DFT results

With LDA, we obtain for Ga2Al3BSb4As2 in Cm (remark: doubtful: it includes the strain energy of another functional's geometry) a mixing enthalpy with respect to Cm Ga$_2$Al$_3$BAs$_6$ and Cm Ga$_2$Al$_3$BSb$_6$ of 19.73 meV per atom.

With PBEsol, we obtain for Al$_3$As$_4$BGa$_2$Sb$_2$ in Cm, monoclinic a mixing enthalpy with respect to Cm Ga$_2$Al$_3$BAs$_6$ and Cm Ga$_2$Al$_3$BSb$_6$ of 43.47 meV per atom.